{"compound": "AlCoRhRu", "space_group": "P3m1, no. 156", "method": "DFT-PBEsol", "electronic DOS in a window of about ±0.2 eV centered on the Fermi energy [states/eV per atom]": 0.918, "average band velocity magnitude at EF [10⁵ m/s]": 2.753, "spin polarization ratio near the Fermi energy [%]": -13.08, "GH [GPa]": 115.0, "E_Hill [GPa]": 295.4, "elastic stiffness c11 [GPa]": 388.3}
{"compound": "In6P2As3Sb", "space_group": "P-4m2, no. 115", "system": "neutral In monovacancy (site 2 of 3), 24-atom cell, chemical potentials of the pure elements", "method": "r2SCAN+rVV10", "ΔEf [eV]": 2.6}
{"compound": "Mn4CaGe6", "space_group": "I-42m, no. 121", "method": "DFT-PBEsol", "electronic DOS in a window of about ±0.4 eV centered on the Fermi energy [states/eV per atom]": 0.681, "spin polarization ratio near the Fermi energy [%]": -39.98, "GH [GPa]": 59.50, "E_Hill [GPa]": 154.1, "elastic stiffness c11 [GPa]": 218.6, "elastic stiffness c12 [GPa]": 57.55}
{"compound": "Al11FeLa", "space_group": "P-1, no. 2", "method": "rSCAN", "electronic DOS in a window of about ±0.4 eV centered on the Fermi energy [states/eV per atom]": 0.434}
{"compound": "Ag3SF2", "space_group": "Immm, no. 71", "method": "DFT-HSE06", "remark": "doubtful: it includes the strain energy of another functional's geometry", "E_form [eV/atom]": -0.7}
{"compound": "AgNi6S8", "space_group": "R-3, no. 148", "system": "Cl at the S position (next to 1 Ag and 3 Ni), 1/16 substitution", "method": "DFT-r2SCAN", "substitution energy E_sub [eV]": 0.0}
{"compound": "Cu3Si", "space_group": "P6_3/mmc, no. 194", "system": "(0001) surface plane, d_slab = 8.1 Å", "method": "r2SCAN+D4", "electronic DOS in a window of about ±0.2 eV centered on the Fermi energy [states/eV per atom]": 0.263}
{"compound": "In2FeS4", "space_group": "I-42m, no. 121", "system": "neutral S self-interstitial, 35-atom cell, chemical potentials of the pure elements", "method": "DFT-r2SCAN", "ΔEf [eV]": 1.7}
{"compound": "ordered PbS0.625Se0.375", "space_group": "Pm, no. 6", "system": "neutral Pb monovacancy (site 1 of 8), 32-atom cell, chemical potentials of the pure elements", "method": "DFT-PBEsol", "ΔEf [eV]": 2.3}
{"compound": "AlAu8", "space_group": "I4/mmm, no. 139", "method": "PET-OMAD-S (machine-learned potential)", "bulk modulus B0 [GPa]": 160}
{"compound": "ordered Mg0.25Zn0.75O", "space_group": "I4/mmm, no. 139", "system": "(100) surface plane, d_slab = 4.3 Å", "method": "DFT-PBEsol", "surface energy σ [J/m2]": 0.8}
{"compound": "FeV2S4", "space_group": "Pm, no. 6", "method": "PET-OMat-S (machine-learned potential)", "bulk modulus B0 [GPa]": 62}